the transition state in the aqueous oxidation of the Ge-H bond of Ge(SiH3)2(OH)-H (a cluster model of SiGe) by HO2⁻ (3 further explicit waters, etchant at 1 mol/L, one-step oxidation; at this point: Ge-O forms, H-O forms, Ge-H breaks, O-O breaks and H transfer) was studied in B3LYP-D4/C-PCM, where its interatomic distance r(Ge-H) for the bond to the departing group equals 1.731 Å, its imaginary frequency magnitude equals 815 cm-1, its r(Ge–O, forming) equals 1.909 Å and its attack angle relative to the bond to the leaving group equals 55 degrees.

the formation of RuH(GeH3)(CO)3 from Ru(CO)3 and GeH4 by gas-phase oxidative addition was studied in ωB97X-D3(BJ), where its separation in the product of the germanium and hydrogen atoms whose bond was cleaved equals 2.88 Å, its Ge–H Mayer bond order in the product (broken bond) equals 0.00, its r_Ru–Ge (new bond, product geometry) equals 2.49 Å, its Mayer bond order of the product's new ruthenium–germanium bond equals 0.71, its r_Ru–H (new bond, product geometry) equals 1.54 Å and its Mayer bond order of the product's new ruthenium–hydrogen bond equals 0.90.